We ran r2SCAN on tetragonal In2Ni4Rh2BC (space group I4/mmm, No. 139) and found that its density is 9.340 g/cm³, its mean distance to the nearest neighbour is 2.105 Å, its lattice constant a is 5.510 Å, its lattice constant c is 8.116 Å and its mean distance from the Rh site to its 2 nearest neighbours is 2.029 Å.

We ran r2SCAN on orthorhombic Sn3Si2C3 (space group Fmm2, No. 42) and found that its density of states within about 0.2 eV of the Fermi level is 0.507 states/eV per atom.